Within PBEsol, Reuss's bound at 300 K, Ta$_{3}$V$_{3}$C in Fd$\bar{3}$m is found to have a PBEsol Reuss bulk modulus K$_{R}$ at 300 K of 231.4 GPa.
Within HSE06, Li$_{5}$Cu$_{4}$V$_{3}$S$_{12}$ in P222 is found to have an enthalpy of formation of -1.0 eV per atom.